First-principles data

compound  symmetry  system  functional  remark  result
MoReS<sub>4</sub>  Pm  -  r2SCAN+rVV10  doubtful: it includes the strain energy of another functional's geometry  E<sub>f</sub> -0.7 eV atom⁻¹
CdHg<sub>2</sub>Ni<sub>6</sub>Pb<sub>3</sub>  P-6m2  -  PET-OMat-S (machine-learned potential)  -  mean atomic volume 18 Å^3/atom
Al<sub>2</sub>GaN<sub>3</sub>  P3m1  point defect Cd<sub>Ga</sub>, 1-in-4 replacement  DFT (PBEsol)  -  unit cell dimension a 3.142 angstrom; cell length c 7.785 angstrom; average nearest-neighbor distance at the 4-coordinate dopant site 2.154 angstrom; relative variation of the volume per atom 2.926 %
orthorhombic ordered In0.6Ga0.2Al0.2P  Imm2  -  SevenNet-0 (machine-learned potential)  without LO-TO splitting  highest phonon wavenumber at q = 0 (without LO–TO splitting) 387 cm⁻¹
ordered W<sub>0.75</sub>Mo<sub>0.25</sub>Se<sub>2</sub>  Pmm2  point defect W<sub>Se</sub><sup>0</sup> (site 2 of 4), 24 atoms per supercell  rev-vdW-DF2  -  calculated widest band gap in the vicinity of the Fermi level 0.465 eV; calculated highest occupied to lowest unoccupied eigenvalue gap 0.000 eV
NaCl-type tin arsenide  -  point defect Sb<sub>As</sub>, x_Sb = 6.25%  DFT (PBEsol)  -  density of states N(E) averaged over approximately E<sub>F</sub> ± 0.4 eV 0.364 states/eV per atom
LiCuO  I4/mmm  -  HSE06+D4  -  calculated E<sub>g</sub> 2.2 eV
ordered Zr<sub>0.5</sub>Ti<sub>0.5</sub>C(11-20) slab  R-3m  film 6.4 angstroms in thickness  r2SCAN meta-GGA  -  vacuum work function 3.3 eV
ordered NaCl<sub>0.2</sub>Br<sub>0.8</sub>(1 0 0) slab  I4/mmm  film 4.2 angstroms in thickness  DFT (PBE)  -  calculated E<sub>g</sub> 3.9 eV
ordered GeS<sub>0.25</sub>Se<sub>0.75</sub>  Pm  -  DFT-LDA  doubtful: it includes the strain energy of another functional's geometry  E<sub>f</sub> -0.2 eV atom⁻¹
K<sub>2</sub>NbO<sub>6</sub>Ta  Fm-3m  -  r2SCAN meta-GGA  -  unit cell dimension a 7.993 angstrom
Al<sub>3</sub>As<sub>2</sub>Ga<sub>3</sub>Sb<sub>4</sub>  Cm  -  PBE+D3(BJ)  doubtful: it includes the strain energy of another functional's geometry  E<sub>f</sub> -0.2 eV atom⁻¹